Mg12Sc (space group I4/mmm) was studied in r2SCAN meta-GGA, where its ε_2^inter(0.5 eV) equals 112, its ε_2^inter(0.75 eV) equals 70, its ε_2^inter(1 eV) equals 63, its ε_2^inter(1.25 eV) equals 52, its ε_2^inter(1.5 eV) equals 44 and its ε_2^inter(2 eV) equals 22. Within r2SCAN meta-GGA, Ga11Ti5 (space group P4mm) is found to have an ε_2^inter(3 eV) of 22 and an ε_2^inter(5 eV) of 17. Within r2SCAN meta-GGA, InTm3N (space group Pm-3m) is found to have an ε_2^inter(3 eV) of 17 and an ε_2^inter(5 eV) of 8.2. Ti4Nb4Ru (space group Fmmm) was studied in r2SCAN meta-GGA, where its ε_2^inter(0.5 eV) equals 129, its ε_2^inter(0.75 eV) equals 86, its ε_2^inter(1 eV) equals 55, its ε_2^inter(1.25 eV) equals 39, its ε_2^inter(1.5 eV) equals 33 and its ε_2^inter(2 eV) equals 23. Sn3Rh9Ca3Si2 (space group P-62m) was studied in r2SCAN meta-GGA, where its ε_2^inter(3 eV) equals 9.8 and its ε_2^inter(5 eV) equals 8.0. Within r2SCAN meta-GGA, Rh5NiTa6 (space group Immm) is found to have an ε_2^inter(3 eV) of 17 and an ε_2^inter(5 eV) of 13. Within r2SCAN meta-GGA, Al2Ag4La (space group I4/mmm) is found to have an ε_2^inter(3 eV) of 14 and an ε_2^inter(5 eV) of 4.9. Within r2SCAN meta-GGA, L12 Pt3Ga (space group Pm-3m) is found to have an ε_2^inter(3 eV) of 16 and an ε_2^inter(5 eV) of 6.2. Within r2SCAN meta-GGA, cubic perovskite BaGeO3 (space group Pm-3m) is found to have an ε_2^inter(0.5 eV) of 2.4, an ε_2^inter(0.75 eV) of 2.1, an ε_2^inter(1 eV) of 1.8, an ε_2^inter(1.25 eV) of 1.5, an ε_2^inter(1.5 eV) of 1.4 and an ε_2^inter(2 eV) of 1.1. Within r2SCAN meta-GGA, Ni2CeGe2 (space group I4/mmm) is found to have an ε_2^inter(0.5 eV) of 71, an ε_2^inter(0.75 eV) of 48, an ε_2^inter(1 eV) of 29, an ε_2^inter(1.25 eV) of 22, an ε_2^inter(1.5 eV) of 17 and an ε_2^inter(2 eV) of 11. Within r2SCAN meta-GGA, YIr4In (space group F-43m) is found to have an ε_2^inter(3 eV) of 13 and an ε_2^inter(5 eV) of 9.2. In2ZnLa (space group Cmcm) was studied in r2SCAN meta-GGA, where its ε_2^inter(0.5 eV) equals 56, its ε_2^inter(0.75 eV) equals 43, its ε_2^inter(1 eV) equals 39, its ε_2^inter(1.25 eV) equals 38, its ε_2^inter(1.5 eV) equals 34 and its ε_2^inter(2 eV) equals 28. Within r2SCAN meta-GGA, Zn2Ga3 (space group P-3m1) is found to have an ε_2^inter(0.5 eV) of 121, an ε_2^inter(0.75 eV) of 72, an ε_2^inter(1 eV) of 54, an ε_2^inter(1.25 eV) of 35, an ε_2^inter(1.5 eV) of 23 and an ε_2^inter(2 eV) of 19. Ga2Zn15Y2 (space group R-3m) was studied in r2SCAN meta-GGA, where its ε_2^inter(0.5 eV) equals 60, its ε_2^inter(0.75 eV) equals 54, its ε_2^inter(1 eV) equals 51, its ε_2^inter(1.25 eV) equals 42, its ε_2^inter(1.5 eV) equals 34 and its ε_2^inter(2 eV) equals 36. AuPd6Mg5 (space group Immm) was studied in r2SCAN meta-GGA, where its ε_2^inter(3 eV) equals 7.6 and its ε_2^inter(5 eV) equals 4.7. Within r²SCAN+rVV10, Ba2Pd4Bi3Sb (space group P-4m2) is found to have an ε_2^inter(0.5 eV) of 78, an ε_2^inter(0.75 eV) of 35, an ε_2^inter(1 eV) of 31, an ε_2^inter(1.25 eV) of 19, an ε_2^inter(1.5 eV) of 12 and an ε_2^inter(2 eV) of 7.9.